Relaxed structures from a DFT study of these cases:
- a 2-atom Au cluster on W(110), with half a layer of O in threefold hollows (2×1)
- a single Au adatom on W(110), with half a layer of O in threefold hollows (2×1)
- a 3-atom Au cluster on W(110), with half a layer of O in threefold hollows (2×1)
- a 4-atom Au cluster on W(110), with half a layer of O in threefold hollows (2×1)
- a 5-atom Au cluster on W(110), with half a layer of O in threefold hollows (2×1)
- a 6-atom Au cluster on W(110), with half a layer of O in threefold hollows (2×1)

They can include metastable forms and reference structures, such as a clean host or a free molecule. Learned potentials proposed many of the starting structures, and made any amorphous part.

A slab (AuO8W64), relaxed in r2SCAN+rVV10 with the first 32 atoms held:
73
Lattice="10.9511 0 0 -3.6504 10.3248 0 0 0 26.4" pbc="T T F"
W 0.913 1.291 2
W 3.65 1.291 2
W 6.388 1.291 2
W 9.126 1.291 2
W 0 3.872 2
W 2.738 3.872 2
W 5.476 3.872 2
W 8.213 3.872 2
W -0.913 6.453 2
W 1.825 6.453 2
W 4.563 6.453 2
W 7.301 6.453 2
W -1.825 9.034 2
W 0.913 9.034 2
W 3.65 9.034 2
W 6.388 9.034 2
W 0 0 4.235
W 2.738 0 4.235
W 5.476 0 4.235
W 8.213 0 4.235
W -0.913 2.581 4.235
W 1.825 2.581 4.235
W 4.563 2.581 4.235
W 7.301 2.581 4.235
W -1.825 5.162 4.235
W 0.913 5.162 4.235
W 3.65 5.162 4.235
W 6.388 5.162 4.235
W -2.738 7.744 4.235
W 0 7.744 4.235
W 2.738 7.744 4.235
W 5.476 7.744 4.235
W 3.631 1.303 6.449
W 2.717 3.877 6.447
W 0.901 1.3 6.5
W 6.379 1.299 6.497
W 9.108 1.302 6.464
W -0.022 3.887 6.503
W 5.462 3.874 6.484
W 8.191 3.888 6.473
W -0.923 6.465 6.506
W 1.808 6.463 6.453
W 4.556 6.46 6.493
W 7.287 6.465 6.485
W -1.829 9.05 6.492
W 0.897 9.05 6.457
W 3.644 9.041 6.5
W 6.374 9.042 6.464
W 4.462 2.666 8.645
W 3.544 5.243 8.644
W 5.379 0.088 8.657
W 10.858 0.069 8.67
W 1.839 2.553 8.71
W 7.304 2.559 8.72
W 9.934 2.674 8.67
W 0.934 5.138 8.702
W 6.374 5.132 8.737
W 9.044 5.22 8.719
W 0.017 7.725 8.703
W 5.476 7.727 8.722
W 2.638 7.827 8.657
W 8.105 7.856 8.692
W -0.898 10.303 8.707
W 4.58 10.306 8.718
O 1.324 0.91 9.854
O 6.806 0.906 9.856
O 0.429 3.487 9.856
O 5.872 3.451 9.871
O -0.41 6.083 9.87
O 4.915 6.07 9.854
O -1.345 8.688 9.873
O 4.061 8.661 9.859
Au 7.741 6.204 10.867

A slab (AuO8W64), relaxed in RPBE with the first 32 atoms held:
73
Lattice="10.9511 0 0 -3.6504 10.3248 0 0 0 26.4" pbc="T T F"
W 0.913 1.291 2
W 3.65 1.291 2
W 6.388 1.291 2
W 9.126 1.291 2
W 0 3.872 2
W 2.738 3.872 2
W 5.476 3.872 2
W 8.213 3.872 2
W -0.913 6.453 2
W 1.825 6.453 2
W 4.563 6.453 2
W 7.301 6.453 2
W -1.825 9.034 2
W 0.913 9.034 2
W 3.65 9.034 2
W 6.388 9.034 2
W 0 0 4.235
W 2.738 0 4.235
W 5.476 0 4.235
W 8.213 0 4.235
W -0.913 2.581 4.235
W 1.825 2.581 4.235
W 4.563 2.581 4.235
W 7.301 2.581 4.235
W -1.825 5.162 4.235
W 0.913 5.162 4.235
W 3.65 5.162 4.235
W 6.388 5.162 4.235
W -2.738 7.744 4.235
W 0 7.744 4.235
W 2.738 7.744 4.235
W 5.476 7.744 4.235
W 0.9 1.298 6.547
W 3.629 1.304 6.49
W 6.379 1.3 6.544
W 9.107 1.303 6.508
W 2.716 3.878 6.488
W 5.462 3.875 6.532
W 8.189 3.89 6.522
W 1.806 6.465 6.495
W 4.557 6.459 6.54
W 7.287 6.465 6.535
W -1.83 9.046 6.542
W 3.643 9.04 6.546
W 6.375 9.043 6.511
W 0.895 9.052 6.497
W -0.024 3.886 6.551
W -0.924 6.463 6.554
W 5.375 0.093 8.739
W 4.456 2.671 8.727
W 3.539 5.246 8.725
W 2.633 7.836 8.736
W 10.851 0.077 8.755
W 1.827 2.561 8.793
W 7.292 2.568 8.808
W 9.93 2.672 8.755
W 0.924 5.147 8.784
W 6.366 5.145 8.837
W 9.038 5.23 8.816
W 0.007 7.734 8.785
W 5.465 7.734 8.811
W 8.101 7.845 8.79
W -0.909 10.31 8.79
W 4.567 10.316 8.802
O 1.323 0.916 9.98
O 6.802 0.911 9.982
O 0.424 3.494 9.98
O 5.858 3.453 9.998
O -0.393 6.097 9.999
O 4.896 6.075 9.98
O -1.342 8.7 9.998
O 4.059 8.669 9.984
Au 7.744 6.176 11.05

A slab (AuO8W64), relaxed in PBEsol with the first 32 atoms held:
73
Lattice="10.9511 0 0 -3.6504 10.3248 0 0 0 26.4" pbc="T T F"
W 0.913 1.291 2
W 3.65 1.291 2
W 6.388 1.291 2
W 9.126 1.291 2
W 0 3.872 2
W 2.738 3.872 2
W 5.476 3.872 2
W 8.213 3.872 2
W -0.913 6.453 2
W 1.825 6.453 2
W 4.563 6.453 2
W 7.301 6.453 2
W -1.825 9.034 2
W 0.913 9.034 2
W 3.65 9.034 2
W 6.388 9.034 2
W 0 0 4.235
W 2.738 0 4.235
W 5.476 0 4.235
W 8.213 0 4.235
W -0.913 2.581 4.235
W 1.825 2.581 4.235
W 4.563 2.581 4.235
W 7.301 2.581 4.235
W -1.825 5.162 4.235
W 0.913 5.162 4.235
W 3.65 5.162 4.235
W 6.388 5.162 4.235
W -2.738 7.744 4.235
W 0 7.744 4.235
W 2.738 7.744 4.235
W 5.476 7.744 4.235
W 3.63 1.305 6.437
W 2.716 3.879 6.436
W 1.807 6.465 6.442
W 0.897 9.052 6.445
W 0.898 1.301 6.486
W 6.377 1.3 6.483
W 9.108 1.304 6.454
W -0.025 3.889 6.489
W 5.461 3.874 6.469
W 8.189 3.889 6.462
W -0.924 6.465 6.49
W 4.555 6.461 6.48
W 7.287 6.466 6.476
W 3.642 9.04 6.486
W 6.374 9.044 6.455
W -1.83 9.051 6.476
W 5.38 0.096 8.635
W 4.461 2.673 8.625
W 3.542 5.25 8.623
W 2.638 7.836 8.636
W 10.857 0.081 8.65
W 1.83 2.559 8.682
W 7.295 2.563 8.694
W 9.935 2.682 8.65
W 0.924 5.144 8.677
W 6.358 5.134 8.712
W 9.046 5.226 8.696
W 0.006 7.729 8.675
W 5.467 7.73 8.699
W 8.108 7.869 8.672
W -0.908 10.309 8.678
W 4.569 10.31 8.692
O 1.332 0.916 9.833
O 6.81 0.909 9.834
O 0.436 3.491 9.835
O 5.874 3.454 9.85
O -0.408 6.088 9.85
O 4.917 6.071 9.836
O 4.066 8.665 9.838
O -1.338 8.695 9.851
Au 7.731 6.218 10.814

A slab (Au2O8W64), relaxed in r2SCAN+rVV10 with the first 32 atoms held:
74
Lattice="10.9511 0 0 -3.6504 10.3248 0 0 0 26.4" pbc="T T F"
W 0.913 1.291 2
W 3.65 1.291 2
W 6.388 1.291 2
W 9.126 1.291 2
W 0 3.872 2
W 2.738 3.872 2
W 5.476 3.872 2
W 8.213 3.872 2
W -0.913 6.453 2
W 1.825 6.453 2
W 4.563 6.453 2
W 7.301 6.453 2
W -1.825 9.034 2
W 0.913 9.034 2
W 3.65 9.034 2
W 6.388 9.034 2
W 0 0 4.235
W 2.738 0 4.235
W 5.476 0 4.235
W 8.213 0 4.235
W -0.913 2.581 4.235
W 1.825 2.581 4.235
W 4.563 2.581 4.235
W 7.301 2.581 4.235
W -1.825 5.162 4.235
W 0.913 5.162 4.235
W 3.65 5.162 4.235
W 6.388 5.162 4.235
W -2.738 7.744 4.235
W 0 7.744 4.235
W 2.738 7.744 4.235
W 5.476 7.744 4.235
W 3.629 1.296 6.437
W 2.722 3.887 6.448
W 1.807 6.469 6.446
W 0.893 9.044 6.438
W 0.891 1.309 6.505
W 6.381 1.29 6.478
W 9.11 1.304 6.494
W -0.009 3.888 6.5
W 5.471 3.877 6.49
W 8.202 3.882 6.481
W -0.915 6.471 6.488
W 4.556 6.458 6.496
W 7.286 6.462 6.464
W 3.639 9.036 6.483
W 6.367 9.047 6.472
W -1.846 9.05 6.5
W 5.371 0.084 8.626
W 4.45 2.658 8.634
W 2.64 7.832 8.64
W 10.867 0.054 8.724
W 1.847 2.562 8.691
W 7.264 2.559 8.723
W 9.943 2.673 8.74
W 0.925 5.145 8.692
W 6.398 5.147 8.73
W 3.555 5.251 8.651
W 9.027 5.262 8.687
W 0.011 7.722 8.697
W 5.482 7.719 8.719
W 8.113 7.825 8.671
W -0.894 10.302 8.692
W 4.55 10.295 8.744
O 5.814 3.487 9.848
O 1.41 0.917 9.865
O 6.744 0.878 9.86
O 0.538 3.529 9.88
O -0.442 6.107 9.865
O 4.972 6.072 9.86
O 4.052 8.61 9.868
O -1.407 8.653 9.851
Au 9.585 1.02 10.918
Au 8.598 3.669 10.901

A slab (Au2O8W64), relaxed in r2SCAN+rVV10 with the first 32 atoms held:
74
Lattice="10.9511 0 0 -3.6504 10.3248 0 0 0 26.4" pbc="T T F"
W 0.913 1.291 2
W 3.65 1.291 2
W 6.388 1.291 2
W 9.126 1.291 2
W 0 3.872 2
W 2.738 3.872 2
W 5.476 3.872 2
W 8.213 3.872 2
W -0.913 6.453 2
W 1.825 6.453 2
W 4.563 6.453 2
W 7.301 6.453 2
W -1.825 9.034 2
W 0.913 9.034 2
W 3.65 9.034 2
W 6.388 9.034 2
W 0 0 4.235
W 2.738 0 4.235
W 5.476 0 4.235
W 8.213 0 4.235
W -0.913 2.581 4.235
W 1.825 2.581 4.235
W 4.563 2.581 4.235
W 7.301 2.581 4.235
W -1.825 5.162 4.235
W 0.913 5.162 4.235
W 3.65 5.162 4.235
W 6.388 5.162 4.235
W -2.738 7.744 4.235
W 0 7.744 4.235
W 2.738 7.744 4.235
W 5.476 7.744 4.235
W 2.717 3.878 6.448
W 0.901 1.301 6.499
W 3.631 1.302 6.451
W 6.379 1.299 6.5
W 9.108 1.303 6.465
W -0.016 3.884 6.498
W 5.462 3.876 6.486
W 8.19 3.886 6.472
W -0.925 6.466 6.508
W 1.808 6.465 6.454
W 4.556 6.46 6.499
W 7.286 6.464 6.486
W 0.895 9.049 6.458
W 3.644 9.042 6.499
W 6.372 9.042 6.465
W -1.831 9.051 6.492
W 4.459 2.665 8.647
W 3.543 5.236 8.645
W 5.378 0.085 8.662
W 10.86 0.069 8.665
W 1.838 2.556 8.71
W 7.306 2.556 8.722
W 9.932 2.683 8.668
W 0.927 5.138 8.702
W 6.376 5.128 8.741
W 9.034 5.227 8.711
W 0.018 7.726 8.709
W 5.477 7.724 8.724
W 2.634 7.829 8.656
W 8.108 7.854 8.694
W -0.897 10.304 8.709
W 4.58 10.301 8.722
O 1.32 0.914 9.848
O 4.906 6.068 9.847
O 6.804 0.905 9.854
O 0.425 3.489 9.852
O 5.876 3.46 9.865
O -0.43 6.084 9.859
O -1.352 8.689 9.867
O 4.057 8.66 9.856
Au 7.699 6.277 10.847
Au 7.594 6.697 13.31

A slab (Au2O8W64), relaxed in r2SCAN+rVV10 with the first 32 atoms held:
74
Lattice="10.9511 0 0 -3.6504 10.3248 0 0 0 26.4" pbc="T T F"
W 0.913 1.291 2
W 3.65 1.291 2
W 6.388 1.291 2
W 9.126 1.291 2
W 0 3.872 2
W 2.738 3.872 2
W 5.476 3.872 2
W 8.213 3.872 2
W -0.913 6.453 2
W 1.825 6.453 2
W 4.563 6.453 2
W 7.301 6.453 2
W -1.825 9.034 2
W 0.913 9.034 2
W 3.65 9.034 2
W 6.388 9.034 2
W 0 0 4.235
W 2.738 0 4.235
W 5.476 0 4.235
W 8.213 0 4.235
W -0.913 2.581 4.235
W 1.825 2.581 4.235
W 4.563 2.581 4.235
W 7.301 2.581 4.235
W -1.825 5.162 4.235
W 0.913 5.162 4.235
W 3.65 5.162 4.235
W 6.388 5.162 4.235
W -2.738 7.744 4.235
W 0 7.744 4.235
W 2.738 7.744 4.235
W 5.476 7.744 4.235
W 7.28 6.46 6.447
W 0.907 1.298 6.499
W 3.635 1.298 6.465
W 6.383 1.308 6.492
W 9.109 1.305 6.457
W -0.009 3.879 6.5
W 2.721 3.884 6.465
W 5.465 3.882 6.499
W 8.195 3.884 6.45
W -0.927 6.456 6.485
W 1.802 6.467 6.472
W 4.546 6.465 6.498
W -1.832 9.041 6.499
W 0.899 9.045 6.487
W 3.639 9.047 6.508
W 6.371 9.046 6.453
W 9.022 5.248 8.646
W 8.106 7.816 8.644
W 5.37 0.115 8.694
W 10.847 0.086 8.656
W 1.844 2.557 8.722
W 4.474 2.647 8.665
W 7.319 2.563 8.708
W 9.943 2.664 8.661
W 0.917 5.135 8.722
W 6.4 5.138 8.709
W 3.542 5.266 8.667
W -0.011 7.706 8.74
W 5.488 7.72 8.702
W 2.644 7.803 8.715
W -0.912 10.305 8.725
W 4.582 10.307 8.708
O 5.883 3.496 9.847
O -1.482 8.646 9.846
O 1.32 0.917 9.856
O 6.866 0.951 9.865
O 0.416 3.485 9.854
O -0.512 6.04 9.867
O 4.99 6.073 9.853
O 4.127 8.666 9.861
Au 1.292 8.898 10.84
Au 1.079 9.733 13.19

A slab (Au2O8W64), relaxed in r2SCAN+rVV10 with the first 32 atoms held:
74
Lattice="10.9511 0 0 -3.6504 10.3248 0 0 0 26.4" pbc="T T F"
W 0.913 1.291 2
W 3.65 1.291 2
W 6.388 1.291 2
W 9.126 1.291 2
W 0 3.872 2
W 2.738 3.872 2
W 5.476 3.872 2
W 8.213 3.872 2
W -0.913 6.453 2
W 1.825 6.453 2
W 4.563 6.453 2
W 7.301 6.453 2
W -1.825 9.034 2
W 0.913 9.034 2
W 3.65 9.034 2
W 6.388 9.034 2
W 0 0 4.235
W 2.738 0 4.235
W 5.476 0 4.235
W 8.213 0 4.235
W -0.913 2.581 4.235
W 1.825 2.581 4.235
W 4.563 2.581 4.235
W 7.301 2.581 4.235
W -1.825 5.162 4.235
W 0.913 5.162 4.235
W 3.65 5.162 4.235
W 6.388 5.162 4.235
W -2.738 7.744 4.235
W 0 7.744 4.235
W 2.738 7.744 4.235
W 5.476 7.744 4.235
W 7.289 6.466 6.442
W 0.905 1.302 6.513
W 3.635 1.298 6.451
W 6.383 1.304 6.491
W 9.109 1.306 6.493
W -0.013 3.883 6.505
W 2.724 3.884 6.472
W 5.456 3.888 6.487
W 8.196 3.887 6.454
W -0.92 6.45 6.494
W 1.805 6.462 6.47
W 4.538 6.469 6.499
W -1.83 9.037 6.481
W 0.901 9.028 6.468
W 3.634 9.048 6.492
W 6.358 9.049 6.458
W 5.345 0.088 8.627
W 8.116 7.846 8.646
W 10.888 0.026 8.668
W 1.848 2.549 8.714
W 4.497 2.619 8.678
W 7.256 2.657 8.652
W 9.882 2.675 8.723
W 0.919 5.117 8.724
W 6.404 5.199 8.691
W 9.046 5.224 8.667
W 3.543 5.26 8.674
W -0.007 7.682 8.731
W 2.657 7.806 8.71
W 5.484 7.752 8.685
W -0.917 10.286 8.699
W 8.196 0.046 8.785
O 5.883 3.603 9.838
O 4.99 6.098 9.837
O 1.387 0.89 9.855
O 9.668 0.968 9.918
O 0.478 3.484 9.877
O -0.525 6.024 9.882
O -1.438 8.613 9.863
O 4.183 8.646 9.88
Au 6.598 0.961 10.823
Au 1.373 8.935 10.861

A slab (Au2O8W64), relaxed in RPBE with the first 32 atoms held:
74
Lattice="10.9511 0 0 -3.6504 10.3248 0 0 0 26.4" pbc="T T F"
W 0.913 1.291 2
W 3.65 1.291 2
W 6.388 1.291 2
W 9.126 1.291 2
W 0 3.872 2
W 2.738 3.872 2
W 5.476 3.872 2
W 8.213 3.872 2
W -0.913 6.453 2
W 1.825 6.453 2
W 4.563 6.453 2
W 7.301 6.453 2
W -1.825 9.034 2
W 0.913 9.034 2
W 3.65 9.034 2
W 6.388 9.034 2
W 0 0 4.235
W 2.738 0 4.235
W 5.476 0 4.235
W 8.213 0 4.235
W -0.913 2.581 4.235
W 1.825 2.581 4.235
W 4.563 2.581 4.235
W 7.301 2.581 4.235
W -1.825 5.162 4.235
W 0.913 5.162 4.235
W 3.65 5.162 4.235
W 6.388 5.162 4.235
W -2.738 7.744 4.235
W 0 7.744 4.235
W 2.738 7.744 4.235
W 5.476 7.744 4.235
W 3.628 1.296 6.479
W 6.382 1.29 6.528
W 9.11 1.306 6.547
W 2.72 3.889 6.49
W 5.471 3.877 6.539
W 8.203 3.881 6.533
W -0.917 6.466 6.537
W 1.806 6.469 6.486
W 4.556 6.459 6.544
W 7.287 6.462 6.513
W -1.848 9.047 6.549
W 0.892 9.044 6.478
W 3.64 9.038 6.533
W 6.365 9.049 6.522
W 0.891 1.306 6.555
W -0.011 3.883 6.554
W 5.368 0.088 8.707
W 4.445 2.665 8.714
W 3.551 5.258 8.731
W 2.636 7.836 8.722
W 10.864 0.061 8.821
W 1.839 2.567 8.774
W 7.26 2.567 8.827
W 0.919 5.149 8.777
W 6.388 5.156 8.818
W 9.023 5.256 8.784
W 0.004 7.724 8.78
W 5.473 7.729 8.809
W 8.11 7.827 8.759
W -0.9 10.305 8.774
W 4.543 10.307 8.845
W 9.939 2.668 8.855
O 1.433 0.927 9.995
O 6.725 0.88 9.99
O 0.559 3.542 10.013
O 5.798 3.491 9.974
O -0.431 6.117 9.991
O 4.968 6.077 9.986
O 4.039 8.611 9.995
O -1.401 8.657 9.975
Au 9.602 0.962 11.106
Au 8.602 3.682 11.084

A slab (Au2O8W64), relaxed in PBEsol with the first 32 atoms held:
74
Lattice="10.9511 0 0 -3.6504 10.3248 0 0 0 26.4" pbc="T T F"
W 0.913 1.291 2
W 3.65 1.291 2
W 6.388 1.291 2
W 9.126 1.291 2
W 0 3.872 2
W 2.738 3.872 2
W 5.476 3.872 2
W 8.213 3.872 2
W -0.913 6.453 2
W 1.825 6.453 2
W 4.563 6.453 2
W 7.301 6.453 2
W -1.825 9.034 2
W 0.913 9.034 2
W 3.65 9.034 2
W 6.388 9.034 2
W 0 0 4.235
W 2.738 0 4.235
W 5.476 0 4.235
W 8.213 0 4.235
W -0.913 2.581 4.235
W 1.825 2.581 4.235
W 4.563 2.581 4.235
W 7.301 2.581 4.235
W -1.825 5.162 4.235
W 0.913 5.162 4.235
W 3.65 5.162 4.235
W 6.388 5.162 4.235
W -2.738 7.744 4.235
W 0 7.744 4.235
W 2.738 7.744 4.235
W 5.476 7.744 4.235
W 3.628 1.296 6.43
W 2.723 3.888 6.44
W 1.809 6.471 6.435
W 0.892 9.045 6.428
W 0.89 1.307 6.492
W 6.379 1.289 6.468
W 9.109 1.305 6.484
W -0.009 3.888 6.484
W 5.471 3.877 6.483
W 8.201 3.884 6.474
W -0.917 6.472 6.475
W 4.556 6.458 6.487
W 7.287 6.464 6.459
W -1.849 9.05 6.489
W 3.639 9.036 6.473
W 6.365 9.048 6.465
W 5.369 0.089 8.609
W 4.447 2.667 8.618
W 3.557 5.26 8.632
W 2.641 7.837 8.622
W 10.87 0.061 8.704
W 1.835 2.56 8.668
W 7.253 2.556 8.706
W 9.951 2.687 8.714
W 0.92 5.146 8.667
W 6.396 5.15 8.713
W 9.034 5.275 8.67
W 0.007 7.723 8.672
W 5.479 7.723 8.699
W 8.116 7.836 8.658
W -0.901 10.302 8.672
W 4.539 10.295 8.722
O 1.416 0.919 9.85
O 6.742 0.875 9.844
O 5.818 3.488 9.833
O -0.427 6.112 9.846
O 4.978 6.073 9.841
O 4.054 8.611 9.848
O -1.388 8.656 9.835
O 0.55 3.536 9.863
Au 9.567 1.049 10.869
Au 8.596 3.673 10.855

A slab (Au2O8W64), relaxed in RPBE with the first 32 atoms held:
74
Lattice="10.9511 0 0 -3.6504 10.3248 0 0 0 26.4" pbc="T T F"
W 0.913 1.291 2
W 3.65 1.291 2
W 6.388 1.291 2
W 9.126 1.291 2
W 0 3.872 2
W 2.738 3.872 2
W 5.476 3.872 2
W 8.213 3.872 2
W -0.913 6.453 2
W 1.825 6.453 2
W 4.563 6.453 2
W 7.301 6.453 2
W -1.825 9.034 2
W 0.913 9.034 2
W 3.65 9.034 2
W 6.388 9.034 2
W 0 0 4.235
W 2.738 0 4.235
W 5.476 0 4.235
W 8.213 0 4.235
W -0.913 2.581 4.235
W 1.825 2.581 4.235
W 4.563 2.581 4.235
W 7.301 2.581 4.235
W -1.825 5.162 4.235
W 0.913 5.162 4.235
W 3.65 5.162 4.235
W 6.388 5.162 4.235
W -2.738 7.744 4.235
W 0 7.744 4.235
W 2.738 7.744 4.235
W 5.476 7.744 4.235
W 0.9 1.299 6.545
W 3.63 1.304 6.492
W 6.378 1.3 6.546
W 9.106 1.304 6.508
W -0.019 3.883 6.545
W 2.716 3.879 6.489
W 5.462 3.877 6.533
W 8.188 3.89 6.521
W 1.806 6.466 6.496
W 4.556 6.459 6.545
W 7.285 6.464 6.534
W -1.832 9.049 6.541
W 3.643 9.041 6.546
W 6.373 9.043 6.512
W 0.894 9.051 6.499
W -0.927 6.464 6.557
W 5.373 0.09 8.743
W 10.852 0.076 8.749
W 4.455 2.671 8.729
W 3.538 5.24 8.724
W 2.63 7.836 8.736
W 1.825 2.564 8.792
W 7.293 2.568 8.809
W 9.928 2.681 8.751
W 0.917 5.147 8.783
W 6.366 5.143 8.838
W 9.029 5.239 8.81
W 0.007 7.736 8.79
W 5.467 7.734 8.813
W 8.104 7.845 8.793
W -0.91 10.312 8.791
W 4.567 10.312 8.805
O 1.319 0.92 9.973
O 6.8 0.912 9.98
O 0.421 3.497 9.975
O 5.863 3.464 9.992
O -0.413 6.098 9.987
O 4.886 6.075 9.972
O -1.35 8.701 9.994
O 4.054 8.669 9.981
Au 7.709 6.24 11.038
Au 7.624 6.393 13.595

A slab (Au2O8W64), relaxed in PBEsol with the first 32 atoms held:
74
Lattice="10.9511 0 0 -3.6504 10.3248 0 0 0 26.4" pbc="T T F"
W 0.913 1.291 2
W 3.65 1.291 2
W 6.388 1.291 2
W 9.126 1.291 2
W 0 3.872 2
W 2.738 3.872 2
W 5.476 3.872 2
W 8.213 3.872 2
W -0.913 6.453 2
W 1.825 6.453 2
W 4.563 6.453 2
W 7.301 6.453 2
W -1.825 9.034 2
W 0.913 9.034 2
W 3.65 9.034 2
W 6.388 9.034 2
W 0 0 4.235
W 2.738 0 4.235
W 5.476 0 4.235
W 8.213 0 4.235
W -0.913 2.581 4.235
W 1.825 2.581 4.235
W 4.563 2.581 4.235
W 7.301 2.581 4.235
W -1.825 5.162 4.235
W 0.913 5.162 4.235
W 3.65 5.162 4.235
W 6.388 5.162 4.235
W -2.738 7.744 4.235
W 0 7.744 4.235
W 2.738 7.744 4.235
W 5.476 7.744 4.235
W 3.631 1.304 6.439
W 2.716 3.88 6.436
W 1.806 6.466 6.442
W 0.895 9.051 6.446
W 0.898 1.302 6.484
W 6.377 1.3 6.485
W 9.107 1.305 6.454
W -0.02 3.885 6.483
W 5.46 3.877 6.471
W 8.188 3.888 6.461
W -0.927 6.466 6.492
W 4.554 6.46 6.485
W 7.286 6.465 6.477
W 3.642 9.042 6.485
W 6.372 9.043 6.455
W -1.833 9.052 6.477
W 5.378 0.093 8.638
W 10.859 0.078 8.644
W 4.46 2.674 8.625
W 9.933 2.69 8.646
W 3.541 5.244 8.624
W 2.635 7.837 8.634
W 1.828 2.562 8.681
W 7.296 2.562 8.695
W 0.916 5.144 8.675
W 6.364 5.135 8.717
W 9.036 5.236 8.694
W 0.008 7.732 8.68
W 5.468 7.729 8.7
W 8.11 7.862 8.678
W -0.909 10.31 8.679
W 4.568 10.307 8.693
O 1.327 0.919 9.825
O 6.808 0.91 9.832
O 0.431 3.494 9.83
O 5.878 3.463 9.844
O -0.426 6.091 9.839
O 4.909 6.071 9.828
O -1.345 8.697 9.845
O 4.062 8.666 9.834
Au 7.698 6.276 10.815
Au 7.611 6.591 13.29

A slab (Au3O8W64), relaxed in r2SCAN+rVV10 with the first 32 atoms held:
75
Lattice="10.9511 0 0 -3.6504 10.3248 0 0 0 26.4" pbc="T T F"
W 0.913 1.291 2
W 3.65 1.291 2
W 6.388 1.291 2
W 9.126 1.291 2
W 0 3.872 2
W 2.738 3.872 2
W 5.476 3.872 2
W 8.213 3.872 2
W -0.913 6.453 2
W 1.825 6.453 2
W 4.563 6.453 2
W 7.301 6.453 2
W -1.825 9.034 2
W 0.913 9.034 2
W 3.65 9.034 2
W 6.388 9.034 2
W 0 0 4.235
W 2.738 0 4.235
W 5.476 0 4.235
W 8.213 0 4.235
W -0.913 2.581 4.235
W 1.825 2.581 4.235
W 4.563 2.581 4.235
W 7.301 2.581 4.235
W -1.825 5.162 4.235
W 0.913 5.162 4.235
W 3.65 5.162 4.235
W 6.388 5.162 4.235
W -2.738 7.744 4.235
W 0 7.744 4.235
W 2.738 7.744 4.235
W 5.476 7.744 4.235
W 3.633 1.3 6.436
W 2.722 3.887 6.44
W 1.81 6.465 6.437
W 0.895 9.043 6.433
W 0.896 1.311 6.503
W 6.385 1.287 6.48
W 9.112 1.302 6.49
W -0.009 3.888 6.501
W 5.471 3.876 6.492
W 8.203 3.884 6.485
W -0.923 6.476 6.491
W 4.555 6.451 6.487
W 7.284 6.464 6.478
W 3.646 9.033 6.486
W 6.375 9.045 6.498
W -1.844 9.051 6.506
W 5.367 0.083 8.62
W 4.455 2.664 8.633
W 3.556 5.252 8.638
W 2.64 7.83 8.63
W 10.858 0.1 8.747
W 1.847 2.555 8.684
W 7.271 2.555 8.73
W 9.956 2.65 8.735
W 0.931 5.138 8.689
W 6.395 5.139 8.737
W 9.025 5.281 8.695
W 0.022 7.718 8.686
W 5.468 7.708 8.745
W 8.137 7.785 8.731
W -0.888 10.297 8.686
W 4.537 10.304 8.741
O 1.458 0.941 9.882
O 6.739 0.877 9.861
O 0.533 3.523 9.873
O 5.816 3.473 9.854
O 4.958 6.03 9.876
O -0.422 6.099 9.869
O 4.013 8.616 9.863
O -1.326 8.66 9.867
Au 8.609 3.653 10.886
Au 6.842 8.776 10.907
Au 9.56 1.053 11.012

A slab (Au3O8W64), relaxed in r2SCAN+rVV10 with the first 32 atoms held:
75
Lattice="10.9511 0 0 -3.6504 10.3248 0 0 0 26.4" pbc="T T F"
W 0.913 1.291 2
W 3.65 1.291 2
W 6.388 1.291 2
W 9.126 1.291 2
W 0 3.872 2
W 2.738 3.872 2
W 5.476 3.872 2
W 8.213 3.872 2
W -0.913 6.453 2
W 1.825 6.453 2
W 4.563 6.453 2
W 7.301 6.453 2
W -1.825 9.034 2
W 0.913 9.034 2
W 3.65 9.034 2
W 6.388 9.034 2
W 0 0 4.235
W 2.738 0 4.235
W 5.476 0 4.235
W 8.213 0 4.235
W -0.913 2.581 4.235
W 1.825 2.581 4.235
W 4.563 2.581 4.235
W 7.301 2.581 4.235
W -1.825 5.162 4.235
W 0.913 5.162 4.235
W 3.65 5.162 4.235
W 6.388 5.162 4.235
W -2.738 7.744 4.235
W 0 7.744 4.235
W 2.738 7.744 4.235
W 5.476 7.744 4.235
W 3.63 1.297 6.44
W 1.808 6.465 6.449
W 0.896 9.046 6.44
W 0.894 1.305 6.507
W 6.38 1.29 6.481
W 9.11 1.302 6.495
W -0.015 3.89 6.507
W 2.722 3.887 6.452
W 5.471 3.88 6.497
W 8.198 3.884 6.481
W -0.91 6.476 6.481
W 4.558 6.457 6.502
W 7.287 6.462 6.469
W -1.843 9.049 6.497
W 3.639 9.034 6.485
W 6.367 9.047 6.476
W 5.375 0.082 8.629
W 4.445 2.654 8.636
W 2.642 7.834 8.643
W 10.859 0.06 8.731
W 1.841 2.558 8.696
W 7.259 2.553 8.72
W 9.945 2.677 8.722
W 0.929 5.145 8.704
W 6.411 5.144 8.744
W 3.558 5.25 8.66
W 9.035 5.265 8.682
W 0.012 7.717 8.696
W 5.488 7.716 8.729
W 8.116 7.827 8.669
W -0.899 10.299 8.696
W 4.554 10.293 8.748
O 5.799 3.479 9.849
O 1.406 0.919 9.87
O 6.745 0.888 9.863
O 0.517 3.522 9.877
O -0.436 6.105 9.873
O 4.971 6.07 9.868
O 4.054 8.606 9.873
O -1.401 8.654 9.85
Au 9.561 1.015 10.908
Au 8.559 3.745 10.873
Au 8.998 2.388 13.079
